Calculated properties

Li2CdTiO4 (P2/c) was studied in HSEsol, where its energy of formation equals -2.34 eV/atom.